Computed values

| Formula | Symmetry | Case | Theory | Result | measured |
|---|---|---|---|---|---|
| K2ReCl3Br3 | R3m | +3% shear strain between [0001] and [1-100] | PBE | avg. NN distance rNN 2.692 Å; minimum distance from Re to its nearest neighbors 2.371 Å; maximum distance from Re to its first-shell neighbors 2.533 Å | - |
| tetragonal Fe6PtGe | P4/mmm | -2.4% [001] uniaxial strain | revPBE | density of states within about 0.2 eV of the Fermi energy 0.742 states/eV per atom; near-EF spin polarization -30.73 %; maximum local spin moment 2.620 μ_B | - |
| tetragonal Sr2HfRuO6 | P4/mmm | +3% biaxial strain in (110), no Poisson relaxation | PBE | avg. NN distance rNN 2.213 Å; minimum distance from Ru to its nearest neighbors 1.991 Å; maximum distance from Ru to its first-shell neighbors 2.089 Å | - |
| tetragonal zirconium silicate | P-421m | - | PBEsol | D_calc 4.989 g/cm³; avg. NN distance rNN 1.835 Å; a 4.501 Å; cell length c 6.022 Å; ⟨d⟩ from the Zr site to its 6 NNs 2.078 Å | ZrSiO4 (zircon, I41/amd): density 4.7 g/cm³ (298 K) |